{"formula": "RbKCa2Sb2", "sg": "P4mm", "case": "neutral Rb vacancy, 24-atom cell", "xc": "HSE06", "theoretical largest spacing between adjacent energy levels near the Fermi level [eV]": 1.726, "theoretical HOMO-LUMO gap [eV]": 0.073, "cell spin magnetic moment [μ_B]": 1, "max. atomic spin moment m_s [μ_B]": 0.357}